Task: estimate the HSE06 hybrid DFT result for Ni on Ga's site in β-Ga2O3 (C2/m) (on the 4i site with 6 O neighbours at a mean 2.00 Å).
Answer: closest nickel–oxygen distance, charge state +1 1.87 Å, off-centre displacement of the Ni atom at charge +1 0.08 Å, closest nickel–oxygen distance, charge state 0 1.87 Å, off-centre displacement of the Ni atom at charge 0 0.06 Å, closest nickel–oxygen distance, charge state -1 2.01 Å and off-centre displacement of the Ni atom at charge -1 0.04 Å

Task: estimate the r2SCAN meta-GGA result for interstitial Ni in Si2ON2 (Cmc21).
Answer: closest nickel–oxygen distance, charge state +2 2.13 Å, closest nickel–nitrogen distance, charge state +1 2.07 Å, closest nickel–nitrogen distance, charge state 0 1.92 Å, closest nickel–nitrogen distance, charge state -1 1.97 Å and closest nickel–nitrogen distance, charge state -2 1.99 Å

Task: estimate the DD-RSH-CAM result for the point defect $\mathrm{Ni_{i}}$ in cubic indium sesquioxide (remark: this charge state isn't settled).
Answer: closest nickel–oxygen distance, charge state +3 1.93 Å and closest nickel–oxygen distance, charge state +2 2.08 Å

Q: What does r2SCAN meta-GGA give for the point defect $\mathrm{Ni_{i}}$ in zinc(II) oxide (ZnO)?
A: The closest nickel–oxygen distance, charge state +2 is 2.04 Å, the closest nickel–oxygen distance, charge state +1 is 1.78 Å and the closest nickel–oxygen distance, charge state 0 is 1.83 Å.

Task: estimate the HSE06 hybrid DFT result for the point defect $\mathrm{Ni_{Sn}}$ in tetragonal rutile stannic oxide.
Answer: closest nickel–oxygen distance, charge state -1 2.00 Å, off-centre displacement of the Ni atom at charge -1 0.00 Å, closest nickel–oxygen distance, charge state -2 2.08 Å and off-centre displacement of the Ni atom at charge -2 0.00 Å

Q: What does HSE06 hybrid DFT give for the point defect $\mathrm{Ni_{Mg}}$ in magnesia (MgO)?
A: The closest nickel–oxygen distance, charge state +2 is 1.91 Å, the off-centre displacement of the Ni atom at charge +2 is 0.00 Å, the closest nickel–oxygen distance, charge state +1 is 1.94 Å, the off-centre displacement of the Ni atom at charge +1 is 0.00 Å, the closest nickel–oxygen distance, charge state 0 is 2.10 Å and the off-centre displacement of the Ni atom at charge 0 is 0.00 Å.

Task: estimate the DD-RSH-CAM result for the point defect $\mathrm{Ni_{Zr}}$ in zirconium oxide (ZrO$_{2}$) (P4$_{2}$/nmc).
Answer: closest nickel–oxygen distance, charge state -1 1.90 Å, off-centre displacement of the Ni atom at charge -1 0.00 Å, closest nickel–oxygen distance, charge state -2 2.03 Å, off-centre displacement of the Ni atom at charge -2 0.25 Å, closest nickel–oxygen distance, charge state -4 1.94 Å and off-centre displacement of the Ni atom at charge -4 0.98 Å

Q: What does r2SCAN meta-GGA give for interstitial Ni in HfO2 (P42/nmc)?
A: The closest nickel–oxygen distance, charge state +3 is 1.83 Å, the closest nickel–oxygen distance, charge state +2 is 1.99 Å and the closest nickel–oxygen distance, charge state -2 is 2.00 Å.

Task: estimate the HSE06 hybrid DFT result for the point defect $\mathrm{Ni_{Te}}$ in paratellurite (tellurium dioxide) (remark: this charge state isn't settled).
Answer: closest nickel–oxygen distance, charge state +3 1.93 Å, off-centre displacement of the Ni atom at charge +3 1.17 Å, closest nickel–oxygen distance, charge state +1 1.90 Å, off-centre displacement of the Ni atom at charge +1 0.87 Å, closest nickel–oxygen distance, charge state -2 1.90 Å and off-centre displacement of the Ni atom at charge -2 0.30 Å

Task: estimate the HSE06 hybrid DFT result for the point defect $\mathrm{Ni_{Cu}}$ in cuprite dicopper oxide.
Answer: closest nickel–oxygen distance, charge state +1 1.82 Å, off-centre displacement of the Ni atom at charge +1 0.00 Å, closest nickel–oxygen distance, charge state 0 1.87 Å, off-centre displacement of the Ni atom at charge 0 0.00 Å, closest nickel–oxygen distance, charge state -1 1.83 Å and off-centre displacement of the Ni atom at charge -1 0.00 Å

Task: estimate the HSE06 hybrid DFT result for the point defect $\mathrm{Ni_{La}}$ in hexagonal lanthanum(III) oxide.
Answer: closest nickel–oxygen distance, charge state -1 2.00 Å, off-centre displacement of the Ni atom at charge -1 0.73 Å, closest nickel–oxygen distance, charge state -2 1.94 Å, off-centre displacement of the Ni atom at charge -2 1.18 Å, closest nickel–oxygen distance, charge state -3 1.86 Å and off-centre displacement of the Ni atom at charge -3 1.30 Å

Q: What does DD-RSH-CAM give for Ni on Ti's site in anatase TiO2 (I41/amd) (remark: this charge state isn't settled)?
A: The closest nickel–oxygen distance, charge state +4 is 1.81 Å, the off-centre displacement of the Ni atom at charge +4 is 0.51 Å, the closest nickel–oxygen distance, charge state +3 is 1.90 Å, the off-centre displacement of the Ni atom at charge +3 is 0.25 Å, the closest nickel–oxygen distance, charge state 0 is 2.05 Å and the off-centre displacement of the Ni atom at charge 0 is 0.01 Å.